Experimentally, bulk Co (A1, Fm-3m) has a band gap of 0 eV (metallic, no gap). With TM, we obtain for the fcc cobalt metal (111) surface (14.0-Å-thick slab) a calculated bandgap of 0.00 eV.

With optB86b-vdW, we obtain for the IrSeSn (110) surface (space group P2₁/c) (8.6-Å-thick slab) (remark: doubtful: it includes the strain energy of another functional's geometry) a surface energy σ of 1.49 J m-2.

With r2SCAN, we obtain for neutral W on the Nb site (W_Nb) (site 2 of 2) in C₅Nb₂WZr₂ (space group Cm) (30-site supercell) a mean radial displacement of the defect's first coordination shell (positive outward) of -0.025 Å and a maximum atomic displacement in the host lattice of 0.028 Å.

Calculations on zinc on the boron site in LiK₂BO₃ (space group C2, #5) (1 in 4) with r2SCAN yield a net μ_spin per cell of 1 Bohr magnetons and a highest spin magnetic moment among all atomic sites of 0.282 Bohr magnetons.

Calculations on a S-on-Se substitution (S_Se) (site 1 of 3) in Be₂Se₃Zn (space group Cc) (substitution level 1/18) with HSE06 (remark: doubtful: it includes the strain energy of another functional's geometry) yield a ΔE_sub of -0.31 eV.

With PBEsol, we obtain for a Cd-on-In substitution (Cd_In) in HInO₂ (space group P2₁3) (substitution level 1/8) a ΔE_sub of 2.98 eV.

Calculations on the C₃Cr₂Ti₂ (001) surface (space group C2/m) (9.6-Å-thick slab) with LDA yield an electronic DOS in a window of about ±0.2 eV centered on the Fermi energy of 0.953 states/eV per atom and a highest spin magnetic moment among all atomic sites of 0.000 Bohr magnetons.

Calculations on a neutral vacancy on the Mo sublattice (v_Mo) in Mo₂O₆V (space group P4₂/mnm) (36-atom supercell, elemental reference states) with GAM (remark: doubtful: it includes the strain energy of another functional's geometry) yield an E_f of 1.06 eV.

Calculations on P substituting for S in MgHgZn2S4 (space group I-42m) (1 in 16) with r2SCAN yield an a-axis length of 5.511 Å, a lattice parameter c of 11.49 Å, an average of the 4 shortest interatomic distances from the doping site of 2.407 Å and a ΔV/V (per-atom volumes) of 0.133 %.

Calculations on HfSnPtS6 (space group P3m1) with HSE06+D3 yield an a-axis length of 3.591 Å and a lattice parameter c of 17.38 Å.

Calculations on an Y-on-Ba substitution (Y_Ba) (9-fold site) in Ba₅O₁₄V₅ (space group P-3m1) (substitution level 1/5) with r2SCAN (remark: doubtful) yield an a-axis length of 5.717 Å, a lattice parameter c of 12.00 Å, an average of the 9 shortest interatomic distances from the doping site of 2.724 Å and a ΔV/V (per-atom volumes) of -2.196 %.

Calculations on RhRu₄Ti₅ (space group P4/mmm) with PBEsol yield an average volume per atom of 14.2 A^3/atom.

With PBEsol, we obtain for the Mo₃Nb₂Si₁₀ (001) surface (space group Fmmm) (11.4-Å-thick slab) a surface energy σ of 2.21 J m-2.

With HISS, we obtain for a neutral vacancy on the Rb sublattice (V_Rb) (next to 2 Br, 3 Cl and 1 H) in BrCl₂HRb₄ (space group P2/m) (32-site supercell) a calculated widest gap in the density of states around EF of 4.475 eV, a calculated highest occupied to lowest unoccupied eigenvalue gap of 0.162 eV, a net μ_spin per cell of 1 Bohr magnetons and a highest spin magnetic moment among all atomic sites of 0.680 Bohr magnetons.

With mBEEF, we obtain for a P-on-As substitution (P_As) in a sheet of tin monoarsenide (substitution level 1/18) (remark: doubtful: it includes the strain energy of another functional's geometry) a ΔE_sub of 0.23 eV.

With HSE06, we obtain for CrNbS₅ (space group P2₁/m) an electronic DOS in a window of about ±0.4 eV centered on the Fermi energy of 0.158 states/eV per atom, a near-EF spin polarization of 46.32 % and a highest spin magnetic moment among all atomic sites of 2.870 Bohr magnetons.

With PBEsol, we obtain for a Ge-on-Sn substitution (Ge_Sn) in AgAuSn₄ (space group C2/m) (substitution level 1/16) an electronic DOS in a window of about ±0.4 eV centered on the Fermi energy of 0.432 states/eV per atom.

With PET-MAD-S 1.6 (machine-learned potential), we obtain for GaHf₄Si (space group I422) an average volume per atom of 19.0 A^3/atom.

With r2SCAN+D3(BJ), we obtain for the discandium trisulfide (010) surface (space group C2/c) (5.4-Å-thick slab) an E_vac − E_CBM of 3.68 eV.

Calculations on the (101) surface of Ti4WGe3 (space group I4/mcm) (9.0 Å film) with HSE12s (remark: doubtful: it includes the strain energy of another functional's geometry) yield a surface energy σ of 2.10 J m-2.

With OFR2, we obtain for Pb substituting for In in In3Te4 (space group P-43m) (1 in 12) an electronic DOS in a window of about ±0.4 eV centered on the Fermi energy of 0.443 states/eV per atom.

With r2SCAN, we obtain for Ga₆NZr₁₀ (space group P-31m) a formation energy of -0.80 eV per atom.

Calculations on ordered SnTe₀.₅Se₀.₅ (space group P4/mmm) with RPA@r2SCAN (remark: doubtful: the cell and its end members may not have kept one structure) yield a SnTe–SnSe mixing energy (Fm-3m endmembers as reference) of 31.70 meV per atom.

Calculations on the tungsten diarsenide (010) surface (space group Cmc2₁) (11.7-Å-thick slab) with MS-B86bl (remark: doubtful: it includes the strain energy of another functional's geometry) yield a surface energy σ of 1.04 J m-2.

With HSE06, we obtain for a neutral vacancy on the Cu sublattice (V_Cu) in CuGa₂LaZn (space group I-4m2) (25-site supercell) an electronic DOS in a window of about ±0.4 eV centered on the Fermi energy of 0.351 states/eV per atom.

With vdW-DF-cx, we obtain for a (001)-oriented slab of MgSrZn (slab thickness of about 8 Å, indexed in the ordered cell, Sr atoms nearest the surface replaced with Ba) a vacuum work function of 0.23 eV.

Calculations on an As-on-S substitution (As_S) (next to 1 Mo and 2 Nb) in a sheet of MoNbS₂Se₂ (substitution level 1/12) with HSEsol (remark: doubtful) yield a vacuum work function of 5.71 eV.

With OFR2, we obtain for a neutral Ba vacancy in BaInP (space group P4/nmm) (24-atom cell, from the pure elements) (remark: doubtful: it includes the strain energy of another functional's geometry) an E_f of 5.24 eV.

Calculations on Sc substituting for Ti in Mg2TiPd9 (space group P4/mmm) (1 in 4) with r2SCAN yield an electronic DOS in a window of about ±0.4 eV centered on the Fermi energy of 0.800 states/eV per atom.

Calculations on AgAu₆Ni₂PdSr₂ (space group C2) with BEEF-vdW (remark: doubtful: it includes the strain energy of another functional's geometry) yield a formation energy of -0.34 eV per atom.

Calculations on a Sc-on-Ti substitution (Sc_Ti) in D019 InTi₃ (space group P6₃/mmc) (substitution level 1/18) with r2SCAN yield a ΔE_sub of 0.14 eV.

Calculations on the (11-20) surface of CaCdPH (space group P63mc) (4.2 Å film) with HISS yield a calculated bandgap of 3.03 eV.